Computed values

ordered Ga$_{0.25}$Al$_{0.75}$P (space group #215), H$_{P}$ defect, ordered alloy by r2SCAN with HSE06 band edges (remark: such peaks were too low in GaN) -> PL peak position for radiative hole capture by the +1 charge state 0.51 eV
ordered In$_{0.5}$Al$_{0.5}$P (space group #115), Co$_{In}$ defect by r2SCAN with HSE06 band edges (remark: such peaks were too low in GaN; this method missed its lab check on levels) -> PL peak position for radiative electron capture by the 0 charge state 1.48 eV
Zn2SnO4 (space group P4122), Ir on Sn's site by r2SCAN with HSE06 band edges (remark: such peaks were too low in GaN) -> PL peak position for radiative hole capture by the 0 charge state 1.11 eV